Computed values

r2SCAN+rVV10 gives amorphous Hf80Ta15La5 oxide (remark: a learned potential made the glass) a density of 9.088 g/cm³, a Young's modulus of 127 GPa, a mean coordination of the cations of 6.37, a mean bond length of 2.106 Å and a formation energy of -3.63 eV/atom. DFT-r2SCAN predicts that Co78B22 glass (remark: a learned potential made the glass) has a density of 8.320 g/cm³, a mean coordination of 12.2, a mean bond length of 2.393 Å and a formation energy of 0.0293 eV/atom. r2SCAN+rVV10 predicts that 90.3HfO2-7.2MgO-2.6Nb2O5 glass (mol%) (remark: a learned potential made the glass) has a density of 8.977 g/cm³, a Young's modulus of 148 GPa, a mean coordination of the cations of 6.27, a mean bond length of 2.092 Å and a formation energy of -3.64 eV/atom. r2SCAN+rVV10 gives Zr0.66Hf0.28La0.06O1.507N0.309 glass (remark: a learned potential made the glass) a density of 6.673 g/cm³, a Young's modulus of 144 GPa, a mean coordination of the cations of 6.22, a mean bond length of 2.153 Å and a formation energy of -3.32 eV/atom. r2SCAN+rVV10 predicts that Sb5Te62Se33 glass (remark: a learned potential made the glass) has a density of 5.437 g/cm³, a Young's modulus of 18.5 GPa, a mean coordination of 2.25 and a formation energy of 0.0768 eV/atom. r2SCAN+rVV10 predicts that 65.8ZnO-24.2Ga2O3-9.9SnO2 glass (mol%) (remark: a learned potential made the glass) has a density of 5.568 g/cm³, a Young's modulus of 104 GPa, a mean coordination of the cations of 4.48, a mean bond length of 1.957 Å and a formation energy of -1.77 eV/atom. r2SCAN+rVV10 predicts that Ge29Sn8Se42S21 glass (remark: a learned potential made the glass) has a density of 4.053 g/cm³, a Young's modulus of 19.9 GPa, a mean coordination of 2.71, a mean bond length of 2.406 Å and a formation energy of -0.254 eV/atom. DFT-r2SCAN predicts that Zr66Si34 glass (remark: a learned potential made the glass) has a density of 5.811 g/cm³, a mean coordination of 11.8, a mean bond length of 3.054 Å and a formation energy of -0.555 eV/atom. r2SCAN+rVV10 predicts that 63.9Ga2O3-36.1SnO2 glass (mol%) (remark: a learned potential made the glass) has a density of 5.609 g/cm³, a Young's modulus of 123 GPa, a mean coordination of the cations of 4.87, a mean bond length of 1.940 Å and a formation energy of -1.93 eV/atom. DFT-r2SCAN predicts that Fe42Co28B24Si6 glass (remark: a learned potential made the glass) has a density of 7.386 g/cm³, a mean coordination of 12.0, a mean bond length of 2.419 Å and a formation energy of -0.0401 eV/atom. r2SCAN+rVV10 gives 46.5Ta2O5-42.5WO3-11Nb2O5 glass (mol%) (remark: a learned potential made the glass) a density of 6.630 g/cm³, a Young's modulus of 84.4 GPa, a mean coordination of the cations of 5.54, a mean bond length of 1.930 Å and a formation energy of -2.77 eV/atom. r2SCAN+rVV10 gives 54In2O3-23Ga2O3-23SnO2 glass (mol%) (remark: a learned potential made the glass) a density of 6.498 g/cm³, a Young's modulus of 117 GPa, a mean coordination of the cations of 5.43, a mean bond length of 2.083 Å and a formation energy of -1.84 eV/atom.